Calculated properties

crystal, space group, functional, lowest zone-center optical phonon frequency (negative if imaginary) [cm^-1]
KRb2TeF, "P4/mmm, #123", r2SCAN, 53.39